1. SiSn [P63mc]: MACE-MPA-0 (machine-learned potential) (remark: without LO-TO splitting) ω_max(Γ) 307 cm^-1
2. BiSO [I4/mmm]: SevenNet-0 (machine-learned potential) (remark: without LO-TO splitting) ω_max(Γ) 446 cm^-1
3. cubic silver thiophosphate [P-43m], biaxially strained by +0.5% in the (111) plane: PBEsol (remark: without LO-TO splitting) ω_max(Γ) 462 cm^-1
4. tetragonal B2Mn2Tb [I4/mmm]: PBEsol (remark: not the ground state; without LO-TO splitting) ω_max(Γ) 551 cm^-1